Computed values

Within r²SCAN+rVV10, the etch step (*Si)(*SiH)SiCl2 + HCl(g) → (*Si)SiCl3 + *SiH2 (HCl breaking the Si-Si chain bond; once the site has reacted with 1 HCl) on (110) surface of silicon with every outermost atom terminated by a single hydrogen atom (simulation box with 1.25 nm² in-plane area) is found to have a zero-point correction to the activation barrier (from the adsorbed state) of -0.04 eV, a zero-point correction to the transition-state energy (relative to the separated reactants) of -0.02 eV, a zero-point correction to the adsorption energy before reaction of 0.03 eV and a zero-point correction to the reaction energy (from the separated reactants to the product) of 0.08 eV.